Calculated properties

RPBE on PBEsol geometries predicts that Co on W's site at the ⟨100⟩ edge dislocation in W [Im-3m] (Burgers vector ⟨100⟩, line along ⟨011⟩, glide plane (011), one defect per 8.9 Å of line) (remark: the same calculation in r2SCAN missed its lab check) has a defect–dislocation binding energy, positive for attraction of 2.20 eV. r2SCAN+rVV10 gives an O atom (bonded to C, and to 2 La of the surface) of intact adsorbed acetic acid on bare hexagonal La2O3(0001) (coverage 0.83 per nm²) (remark: at best metastable, as a reacted form is lower) a length of the O–C bond of 1.35 Å, a shortest O–La bond length to the surface of 2.43 Å, a longest adsorbate–surface O–La bond of 2.92 Å and a height h above the top non-H atom of the adsorbate-free slab of 1.1 Å. PBEsol ΔSCF on r2SCAN+rVV10 geometries predicts that a C atom (bonded to 3 H and C; one of 8 alike) of intact adsorbed Hf(NEt2)4 on amorphous Al2O3 with 7.2 OH per nm² (coverage 0.45 per nm²) (remark: not checked against measurements; one small patch, and a learned potential made the glass; the surface is metastable, as it has a lower form; at best metastable, as a reacted form is lower) has a core-level C 1s binding-energy shift (relative to C bonded to 3 H and C in gaseous Hf(NEt2)4) of -0.90 eV. optB88-vdW//rev-vdW-DF2 gives the reaction CH2CH(CH2)O* → CH2CH(CH)O* + H* on Ir(100) (remark: the same calculation in rev-vdW-DF2 missed its lab check) an energy barrier for the surface reaction from the adsorbed initial state of 0.69 eV.